Simulation summary

Q: What does MACE-MPA-0 (machine-learned potential) give for HfCrC2 (R-3m) (remark: without LO-TO splitting)?
A: The ω_max(Γ) is 657 cm-1.